| Compound | System | Functional | Remark | Rh self-interstitial migration energy along [-101] [eV] | Rh self-interstitial migration energy along [1-21] [eV] |
|---|---|---|---|---|---|
| Rh self-diffusion along the coincidence interface of Rh(111) with N-terminated WC-type TaN(0001) | matched at 16:13 surface cells, rotated by 13.9°, TaN strained by 1.5% and 1.5% | r²SCAN | this method missed its lab check; an idealized interface; may depend on the cell's width | 1.40 | 1.40 |